Simulation summary

* tetragonal La2InO2 (No. 139): PET-OMat-S (machine-learned potential) atomic volume 24.3 A^3/atom
* monoclinic SrPb2SnTe3S (No. 6), -2% uniaxial strain along [100]: PET-OMAD-S (machine-learned potential) atomic volume 31.9 A^3/atom
* orthorhombic Mn5Ni (No. 38): PBEsol atomic volume 10.4 A^3/atom
* trigonal In5Ga2ScN8 (No. 156): MACE-MPA-0 (machine-learned potential) atomic volume 14.8 A^3/atom
* cubic Sr2NiTaO6 (No. 225), spins alternating (111) planes: PBEsol atomic volume 11.8 A^3/atom
* rhombohedral SrPdSb2O6 (No. 146): PBEsol atomic volume 14.5 A^3/atom
* tetragonal NaCu2VS4 (No. 111): SevenNet-l3i5 (machine-learned potential) atomic volume 24.6 A^3/atom
* monoclinic ordered Ge1.5Si0.5C (No. 8): PET-OMat-S (machine-learned potential) atomic volume 15.1 A^3/atom
* triclinic Cd2Hg2SeTe3 (No. 1): Stillinger-Weber (force field) atomic volume 32.3 A^3/atom
* monoclinic NiSi2P3 (No. 9): PBEsol atomic volume 17.1 A^3/atom
* monoclinic Sr5N2SeS (No. 8): SevenNet-0+D3(BJ) (machine-learned potential) atomic volume 25.4 A^3/atom
* tetragonal Cs3Au2I (No. 123): PBEsol atomic volume 39.5 A^3/atom